Calculated properties

Within DFT (r2SCAN), interstitial H next to interstitial H in HfZrO4 in Pc (polar orthorhombic phase, Hf and Zr in alternate (001) planes, charge -2, C1 symmetry, atom: the defect's H with the shorter distance to its nearest Zr, with 2 Zr, 4 O, 1 Hf and 1 H as neighbours) is found to have an on-site force constant along the stiffest axis (all other atoms fixed) of 10.2 eV/Å², an on-site IFC (intermediate axis, other atoms fixed) of 5.80 eV/Å², a lowest eigenvalue of the single-atom Hessian (all other atoms frozen) of 3.08 eV/Å² and an EZP(H) − EZP(D) in the harmonic approximation of 69 meV.

A hafnium–hafnium defect pair (Hf_Ge–Hf_Ge) in hexagonal GeO₂ (charge +1, spin 1/2, about C1 symmetry, nucleus: Hf with 5 O at 1.92 to 2.28 Å, part of the defect, 2.13 Å from the atom with the most spin) was studied in PBEsol on HSE06 geometries (remark: a lower, rearranged state exists), where its Voronoi spin population of the atom equals -0.018 electrons.

Randomly placed Ir atoms on Ti sites in TiSi2 in Fddd (2.9 per 100 lattice sites, or 9% of the Ti sites) was studied in DFT-PBEsol, where its RMS atomic displacement from lattice sites equals 0.04 Å and its ε_max, largest principal strain against the volume-matched perfect crystal, in any cell, ±2 pp equals 0.5 %.

gaseous Te(CF3)2 (name: bis(trifluoromethyl)tellurium) was studied in G0W0@ωB97X-D3(BJ)//ωB97X-D3(BJ), where its IE of occupied level 1, numbered from the top with degenerate levels merged equals 9.5 eV.

polar o-Hf₀.₅Zr₀.₅O₂ co-doped on the cation sublattice with Y (6.25%) and P (6.25%) (stress-free, one quasi-random Hf14Zr14Y2P2O64 cell, single domain, axis 1 the long one and 3 along the polarization as counted from fluorite) was studied in r2SCAN+rVV10, where its C33 (clamped-ion) equals 416 GPa.

Ge at the Σ5 (210)[001] symmetric tilt grain boundary in fcc Ir (one solute atom per 0.83 nm²) was studied in DFT (r2SCAN) (remark: not checked against measurements; the fracture surfaces are metastable), where its surface segregation energy from a substitutional site in bulk Ir, solute at its most stable site on either fracture surface (negative if bound) equals -2.69 eV.

A Ga atom (bonded to 4 O; 3.41 Å from the defect) at an O vacancy holding one H (charge -1; as H on metal; the missing O was bonded to 1 In and 2 Ga; nearest metals Ga at 1.8 Å, In at 2.1 Å, Ga at 2.1 Å, Ga at 3.4 Å and Ga at 3.6 Å) in amorphous In-Ga oxide (In:Ga = 1:5) was studied in DFT (r2SCAN) (remark: such values missed their lab check; a learned potential made the glass; metals trap two of the electrons, and in HSE06 such forms are almost never as stable as charge +1), where its ⁷¹Ga C_Q equals -21.6 MHz and its quadrupolar asymmetry parameter ηQ equals 0.20.

Within DD-PBE0 on HSE06 geometries, an aluminum–lithium defect pair (Al_Zn–Li_Zn) in InGaZnO₄ in P2/m (Ga and Zn ordered in rows, charge +1, spin 1/2, about C1 symmetry, nucleus: Ga with 5 O at 1.87 to 2.12 Å, 1.92 Å from the atom with the most spin) (remark: the isotropic part lacks core polarization) is found to have a ⁶⁹Ga isotropic hyperfine coupling of -81.6 MHz and a b(⁶⁹Ga) (axial hf term, A∥ = a + 2b) of -1.26 MHz.